We ran HISS on an O vacancy with added 2 H near the interface of SiO2 on the polar faces of 4H-SiC (a-SiO₂, 3.1 Å from interface 1 with the Si-terminated (0001) face of 4H-SiC) (remark: one site in one model; one charge is only metastable; the passivant doesn't stay bonded at the defect; the same calculation in HSE06 missed its lab check) and found that its +4/+2 trap level above the valence band edge of 4H-SiC is -1.02 eV and its +3/+2 trap level above the valence band edge of 4H-SiC is -2.52 eV.